Simulation summary

formula, system, method, remark, atoms-in-molecules (AIM) charge on W in the ground state [e], q_Bader(W) with the core hole (hole charge included) [e], range (max − min) of W 4f7/2 shifts over like atoms in the initial-state approximation [eV]
bare W(110) slab, "surface W atom (bonded to 10 W, and to Sn of the adsorbate; level with the adsorbate-free surface's top heavy atom; one of 2 alike) beside reacted SnCl4 (split into Sn (on W) and 4 × Cl (on W)), adsorption density 0.88 nm⁻²", r2SCAN on r2SCAN+rVV10 geometries, other products may be lower, -0.07, -0.69, 0.25